Computed values

| compound | symmetry | case | theory | electron work function [eV] |
|---|---|---|---|---|
| orthorhombic OsGeSi | Cmce, No. 64 | (110)-oriented surface | r²SCAN | 4.9 |
| orthorhombic Al2Fe7Ti2Si | Immm, No. 71 | (011)-oriented surface | r²SCAN | 4.0 |
| CoAsTe | P21/c | (100) surface, no spin | r2SCAN+rVV10 | 4.8 |
| cubic Zn4Pt | Im-3m, No. 229 | (111)-oriented surface | r²SCAN | 4.2 |
| ScTi2Ru3 | P4/mmm | (110) surface | PBEsol | 4.3 |
| hexagonal Ni6Si2B | P-62m, No. 189 | (20-21)-oriented surface, spin polarization neglected | PBEsol | 5.0 |
| hexagonal NiSrH3 | P63/mmc, No. 194 | (21-30)-oriented surface, spin polarization neglected | r²SCAN | 2.5 |
| tetragonal Al6Zn2Co | I4/mmm, No. 139 | (211)-oriented surface, spin polarization neglected | r²SCAN | 4.2 |